{"formula": "Os3Zr5La7O28", "sg": "No. 166", "xc": "r²SCAN", "energy gain of noncollinear order over the lowest collinear state [meV per magnetic atom]": 0.0, "energy gain of noncollinear order at fixed geometry [meV per magnetic atom]": 22.2, "energy gain of noncoplanar order over the lowest coplanar or collinear state [meV per magnetic atom]": 0.0, "stabilisation energy of the lowest-energy order found (collinear or non-collinear) with respect to the candidate's own magnetic order [meV per magnetic atom]": 0.0, "net moment per magnetic atom from an unconstrained noncollinear calculation [μB]": 0.00, "magnetisation with non-collinear order allowed [T]": 0.00}
{"formula": "ScFeZn2O5", "sg": "No. 164", "xc": "r²SCAN+U", "energy gain of noncollinear order over the lowest collinear state [meV per magnetic atom]": 17.1, "energy gain of noncollinear order at fixed geometry [meV per magnetic atom]": 20.6, "energy gain of noncoplanar order over the lowest coplanar or collinear state [meV per magnetic atom]": 0.0, "stabilisation energy of the lowest-energy order found (collinear or non-collinear) with respect to the candidate's own magnetic order [meV per magnetic atom]": 17.1, "angle between the nearest non-collinear spins [degrees]": 120, "net moment per magnetic atom from an unconstrained noncollinear calculation [μB]": 0.00}
{"formula": "Ba2Hg6Sc3CrRu4O24", "sg": "R-3", "xc": "r²SCAN+rVV10", "energy gain of noncollinear order over the lowest collinear state [meV per magnetic atom]": 3.3, "energy gain of noncollinear order at fixed geometry [meV per magnetic atom]": 3.1, "stabilisation energy of the lowest-energy order found (collinear or non-collinear) with respect to the candidate's own magnetic order [meV per magnetic atom]": 3.3, "angle between the nearest non-collinear spins [degrees]": 138, "net moment per magnetic atom from an unconstrained noncollinear calculation [μB]": 0.14, "magnetisation with non-collinear order allowed [T]": 0.02}
{"formula": "Mo2O5", "sg": "No. 15", "xc": "r²SCAN+U", "energy gain of noncollinear order over the lowest collinear state [meV per magnetic atom]": 0.0, "energy gain of noncollinear order at fixed geometry [meV per magnetic atom]": 0.0, "energy gain of noncoplanar order over the lowest coplanar or collinear state [meV per magnetic atom]": 0.0, "stabilisation energy of the lowest-energy order found (collinear or non-collinear) with respect to the candidate's own magnetic order [meV per magnetic atom]": 1.1, "net moment per magnetic atom from an unconstrained noncollinear calculation [μB]": 1.00, "magnetisation with non-collinear order allowed [T]": 0.11}